First-principles data

According to r2SCAN, interstitial H near the interface of Al2O3 on As-terminated In0.5Ga0.5As(001) (0.3 Å into the amorphous Al2O3 from interface 2, the lower As-terminated (001) face of In0.5Ga0.5As against Al2O3, bonded to 1 O at charge +1, bonded to 2 Al at charge -1) (remark: one site in one model; one charge is only metastable; includes a wider rearrangement of the stack; the H stays a proton, with its electrons on the stack's own atoms; the same calculation in HSE06 missed its lab check) has a trap energy ET − EV for the +1/0 transition, with respect to the In0.5Ga0.5As valence band of 0.59 eV.